Simulation summary

| formula | system | theory | remark | result |
|---|---|---|---|---|
| amorphous Al2O3 with 7.2 OH per nm² | reaction Mo(cht)(CO)3 → Mo(cht)(CO)2* + CO (Mo(cht)(CO)3 = tricarbonyl(cycloheptatriene)molybdenum) at a full inhibitor layer of bis(dimethylamino)dimethylsilane (bound by SiMe2(NMe2)2 + H* → SiC4H12N* + C2H7N; 1.8 per nm²), less one molecule per cell,, 1.11 nm² cell | rev-vdW-DF2//r²SCAN+rVV10 | not checked against measurements; one patch of a glass that a learned potential made; the slab has a lower form | energy of the transition state with respect to the separated reactants 0.55 eV; activation barrier relative to the adsorbed state 1.42 eV; E_TS(inhibited) − E_TS(uninhibited), each at its best site 0.12 eV; reaction energy before product desorption, relative to the separated reactants 0.19 eV; ΔE, separated reactants → separated products 0.02 eV |
| hydroxylated monoclinic ZrO2(-111) facet bearing 4.5 bridging OH groups per square nanometer | reaction O-H* + HfCp(NMe2)3 → O-Hf(NMe2)3* + CpH (HfCp(NMe2)3 = (cyclopentadienyl)tris(dimethylamido)hafnium), slab cell with a surface area of 1.33 nm² | r²SCAN+rVV10 | this method missed its lab check on barriers; other bonds change too | energy of the transition state with respect to the separated reactants -0.72 eV |
| a-HfO2 (6.7 OH/nm²) | reaction O-H* + MoCl5 → O-MoCl4* + HCl at a full inhibitor layer of acetic acid (bound by AcOH + OH* → C2H3O2* + H2O; 6.7 per nm²), less one molecule per cell,, slab cell with a surface area of 1.19 nm² | optB88-vdW//r²SCAN+rVV10 | not checked against measurements; a surface atom is drawn up, over an unknown barrier; from a constrained structure, not a true saddle; one patch of a glass that a learned potential made | energy of the transition state with respect to the separated reactants 1.49 eV; activation barrier relative to the adsorbed state 2.97 eV; E_TS(inhibited) − E_TS(uninhibited), each at its best site 3.37 eV |
| clean W(110) | reaction [C2H5O]* + HfI4 → I* + [C2H5O]HfI3 at a full inhibitor layer of ethanol (bound by EtOH → C2H5O* + ½ H2; 6.7 per nm²), slab cell with a surface area of 1.48 nm² | r²SCAN+rVV10 | not checked against measurements; a lower path may exist; from a constrained structure, not a true saddle | energy of the transition state with respect to the separated reactants -0.09 eV; activation barrier relative to the adsorbed state 0.53 eV |
| clean Ru(0001) | reaction HfCl4 → HfCl3* + Cl* at a full inhibitor layer of iodoethane (bound by EtI → C2H4* + I* + ½ H2; 2.5 per nm²), slab cell with a surface area of 1.57 nm² | rev-vdW-DF2//r²SCAN+rVV10 | not checked against measurements; an unconfirmed saddle; the inhibitors move aside, over an unknown barrier | energy of the transition state with respect to the separated reactants 0.53 eV; activation barrier relative to the adsorbed state 0.86 eV; E_TS(inhibited) − E_TS(uninhibited), each at its best site 2.85 eV |
| bare TiN(100) surface | reaction [CH3O]* + Ru(EtCp)(dmpd) → dmpd* + [CH3O]Ru(EtCp) (Ru(EtCp)(dmpd) = (2,4-dimethylpentadienyl)(ethylcyclopentadienyl)ruthenium) at a full inhibitor layer of trimethoxy(propyl)silane (bound by Si(nPr)(OMe)3 → SiC5H13O2* + CH3O*; 1.7 per nm²), less one molecule per cell,, slab cell with a surface area of 1.78 nm² | rev-vdW-DF2//r²SCAN+rVV10 | not checked against measurements; from a constrained structure, not a true saddle; its electronic state is in doubt | energy of the transition state with respect to the separated reactants 1.52 eV; activation barrier relative to the adsorbed state 2.35 eV |
| amorphous SiO2 with 4.1 OH per nm² | reaction O-[C3H9Si]* + SiH(NMe2)3 → O-SiH(NMe2)2* + [C3H9Si]NMe2 (SiH(NMe2)3 = tris(dimethylamino)silane) at a full inhibitor layer of (dimethylamino)trimethylsilane (bound by SiMe3(NMe2) + H* → SiC3H9* + C2H7N; 2.8 per nm²), less one molecule per cell,, 1.45 nm² cell | optB88-vdW//r²SCAN+rVV10 | not checked against measurements; one patch of a glass that a learned potential made; the slab has a lower form | energy of the transition state with respect to the separated reactants 1.50 eV; activation barrier relative to the adsorbed state 2.48 eV; reaction energy before product desorption, relative to the separated reactants -0.50 eV; ΔE, separated reactants → separated products 0.01 eV |
| clean Pt(111) | reaction Hf(NMe2)4 → C8H23HfN4* + H* (by C-H scission; Hf(NMe2)4 = tetrakis(dimethylamido)hafnium) at a full inhibitor layer of bis(dimethylamino)dimethylsilane (bound by SiMe2(NMe2)2 → SiC6H17N2* + ½ H2; 1.2 per nm²), slab cell with a surface area of 1.67 nm² | r²SCAN+rVV10 | not checked against measurements; an unconfirmed saddle; other bonds change too | energy of the transition state with respect to the separated reactants -0.98 eV; activation barrier relative to the adsorbed state 0.66 eV; E_TS(inhibited) − E_TS(uninhibited), each at its best site 2.54 eV |
| amorphous Si3N4 with 4.3 NH2 and 4.3 NH per nm² | reaction Ru(tmm)(CO)3 → Ru(tmm)(CO)2* + CO (Ru(tmm)(CO)3 = tricarbonyl(trimethylenemethane)ruthenium) at a full inhibitor layer of acetylacetone (enol) (bound by Hacac + NH2* → C5H7O2* + NH3; 3.4 per nm²), less one molecule per cell,, 1.16 nm² cell | HSE06-D3(BJ)//r²SCAN+rVV10 | not checked against measurements; from a constrained structure, not a true saddle; its edge-sharing tetrahedra may be unusually reactive; one patch of a glass that a learned potential made; the slab has a lower form | energy of the transition state with respect to the separated reactants 1.39 eV; activation barrier relative to the adsorbed state 1.98 eV; E_TS(inhibited) − E_TS(uninhibited), each at its best site 0.55 eV |
| clean Mo(110) | reaction MoO2Cl2 → MoO2Cl* + Cl* at a full inhibitor layer of N,N-dimethylaniline (bound by PhNMe2 → C8H10N* + ½ H2; 2.0 per nm²), slab cell with a surface area of 1.54 nm² | optB88-vdW//r²SCAN+rVV10 | not checked against measurements; a higher saddle may lie on the way; from a constrained structure, not a true saddle | energy of the transition state with respect to the separated reactants -1.61 eV; activation barrier relative to the adsorbed state 1.14 eV |
| clean Cu(111) | reaction Ru(EtCp)2 → C14H17Ru* + H* (by C-H scission; Ru(EtCp)2 = bis(ethylcyclopentadienyl)ruthenium) at a full inhibitor layer of 2,2,6,6-tetramethyl-3,5-heptanedione (enol) (bound by Hthd → C11H19O2* + ½ H2; 1.3 per nm²), less one molecule per cell,, slab cell with a surface area of 1.48 nm² | rev-vdW-DF2//r²SCAN+rVV10 | not checked against measurements; an unconfirmed saddle; the inhibitors move aside, over an unknown barrier | energy of the transition state with respect to the separated reactants 0.70 eV; activation barrier relative to the adsorbed state 1.70 eV; E_TS(inhibited) − E_TS(uninhibited), each at its best site 0.36 eV |
| a-Ta2O5 (4.7 OH/nm²) | reaction HfCp(OMe)3 → HfC8H14O3(H)* (in which the surface's O-H bond parts, with what it took from the surface in brackets; HfCp(OMe)3 = (cyclopentadienyl)trimethoxohafnium), slab cell with a surface area of 1.27 nm² | HSE06-D3(BJ)//r²SCAN+rVV10 | r2SCAN+rVV10 missed its lab check on barriers; from a constrained structure, not a true saddle; one patch of a glass that a learned potential made; the slab has a lower form | energy of the transition state with respect to the separated reactants -2.28 eV |
| clean Si(001)-2x1, rebonded SB-stepped | reaction AsH2C(CH3)3(g) → AsHC(CH3)3* + H* (dissociative adsorption) at the two atoms of the upper terrace's last dimer (bare Si and bare Si), lateral cell area of 4.73 nm² | r²SCAN+rVV10 | this method missed its lab check on barriers; a bare dimer is flat rather than buckled in some state; the steps were kept buckled, though a level form with spins is lower in some methods | E_TS − E(separated reactants) -0.79 eV |
| AlN in non-crystalline form | reaction Al-N + H2 → Al-H + H-N of one molecule with one Al-N bond, one reaction site selected for a low transition state, bond length 2.04 Å, 4 N on the attacked Al, 4 Al on the leaving N, angles to that bond at N of 87°, 114° and 116° | PBE0-D3(BJ) on r²SCAN+rVV10 geometries | barely checked against measurements; a learned potential made the glass; probably about 0.2 eV too low, to judge by coupled cluster on molecules; the search is unsure in glasses with a metal | TS energy (relative to the isolated molecule and bare glass) 0.60 eV; activation energy relative to the molecule's lowest-energy state next to the bond 0.34 eV |
| amorphous MoO3 with 4.1 OH/nm² (model of the native oxide on Mo) | reaction O-H* + MoCl5 → O-MoCl4* + HCl at a full inhibitor layer of 3-hexyne (bound by hexyne + H* → C6H11*; 2.7 per nm²), less one molecule per cell,, slab cell with a surface area of 1.46 nm² | HSE06-D3(BJ)//r²SCAN+rVV10 | not checked against measurements; from a constrained structure, not a true saddle; one patch of a glass that a learned potential made; the constraint may raise the top; the products lie above the transition state | energy of the transition state with respect to the separated reactants 0.05 eV; E_TS(inhibited) − E_TS(uninhibited), each at its best site 0.17 eV |
| clean Si(001)-2×1 with a single Ga atom at the nearest non-bonded equivalent surface site | reaction PH3(g) → PH2* + H* (dissociative adsorption) at the two atoms of one dimer (bare Si and bare Si), lateral cell area of 2.36 nm² | RPBE//r²SCAN+rVV10 | r2SCAN+rVV10 missed its lab check on barriers | E_TS − E(separated reactants) 0.02 eV; E_a,rev 1.78 eV |
| GeO2 in non-crystalline form | reaction Ge-O + H2 → Ge-H + H-O of one molecule with one Ge-O bond, site selected as typical, Ge–O distance 1.74 Å, first shell of 4 O for the attacked Ge and 2 Ge for the leaving O, Ge–O–Ge = 126° | rev-vdW-DF2 on r²SCAN+rVV10 geometries | barely checked against measurements; a learned potential made the glass; probably about 0.2 eV too low, to judge by coupled cluster on molecules; reducing the cations instead may be far more favourable | TS energy (relative to the isolated molecule and bare glass) 2.02 eV; activation energy relative to the molecule's lowest-energy state next to the bond 2.08 eV |
| amorphous SiCN:H dielectric whose H atomic fraction is 39% (represented by Si36N22C28H54) | reaction Si-H + H2 → Si-H + H2 of one molecule with one Si-H bond, attack at Si bearing 1 H and 3 N, leaving H attached to 1 Si, at one 1.46 Å bond selected for a low-energy product | r²SCAN+rVV10 | barely checked against measurements; the glass is a bond-switching model; other bonds change too; probably about 0.2 eV too low, to judge by coupled cluster on molecules | TS energy (relative to the isolated molecule and bare glass) 2.97 eV; activation energy relative to the molecule's lowest-energy state next to the bond 2.99 eV |
| Ga2O3 in non-crystalline form | reaction Ga-O + H2O → Ga-OH + H-O of one molecule with one Ga-O bond, bond selected as typical, Ga–O distance 1.84 Å, first shell of 4 O for the attacked Ga and 3 Ga for the leaving O, Ga–O–Ga angles involving the bond 114°, 114° | PBE0-D3(BJ) on r²SCAN+rVV10 geometries | barely checked against measurements; a learned potential made the glass; other bonds change too; probably about 0.2 eV too low, to judge by coupled cluster on molecules; the search is unsure in glasses with a metal; the attacked bond doesn't fully break | TS energy (relative to the isolated molecule and bare glass) 1.98 eV; activation energy relative to the molecule's lowest-energy state next to the bond 1.44 eV |
| a-TiO2 (4.1 OH/nm²) | reaction [C6H6N]* + TiCl4 → Cl* + [C6H6N]TiCl3 at a full inhibitor layer of aniline (bound by aniline + OH* → C6H6N* + H2O; 2.7 per nm²), less one molecule per cell,, slab cell with a surface area of 1.46 nm² | HSE06-D3(BJ)//r²SCAN+rVV10 | not checked against measurements; from a constrained structure, not a true saddle; one patch of a glass that a learned potential made; the products lie above the transition state | energy of the transition state with respect to the separated reactants -0.97 eV |
| Si2N2O in non-crystalline form | reaction Si-O + H2O → Si-OH + H-O of one molecule with one Si-O bond, local geometry of one 1.67 Å bond selected for low product-state energy: target Si linked to 2 O and 2 N, outgoing O to 2 Si with a bridging angle of 89° | rev-vdW-DF2 on r²SCAN+rVV10 geometries | barely checked against measurements; a learned potential made the glass; probably about 0.2 eV too low, to judge by coupled cluster on molecules; the highest of 2 saddles | TS energy (relative to the isolated molecule and bare glass) 1.35 eV; activation energy relative to the molecule's lowest-energy state next to the bond 1.23 eV |